First-principles data

HSE06 on r²SCAN+rVV10 geometries gives a T-phase (P42/nmc) HfO2 (001) film with 8 layers of metal ions and vacuum on both sides (indexed on a 3.6 × 3.6 × 5.2 Å cell, with 2 × (O replaced by 2 F) on each face per 25 Å² cell) (remark: not checked against measurements) an energy of the crystal that it was cut from relative to the bulk monoclinic (P21/c) phase of 154.7 meV per cation.
one-shot HSE06 on r²SCAN+rVV10 orbitals and geometries gives a T-phase (P42/nmc) Hf0.5Zr0.5O2 (110) film with 6 layers of metal ions and vacuum on both sides (indexed on a 3.6 × 3.6 × 5.2 Å cell, Hf and Zr in alternate planes, with 1 NH3 taken up on each face per 26 Å² cell) (remark: not checked against measurements) an energy of the crystal that it was cut from relative to the bulk monoclinic (P21/c) phase of 125.9 meV per cation.
r²SCAN on r²SCAN+rVV10 geometries gives a free-standing (001) film of 6 cation layers cut from polar orthorhombic (Pca21) ZrO2 (polar axis c, 1×2 cell, with 1 × (OH⁻ added on the positive face and H⁺ added on the negative face) per 53 Å² cell) (remark: not checked against measurements) an energy of the crystal that it was cut from relative to the bulk monoclinic (P21/c) phase of 50.0 meV per cation.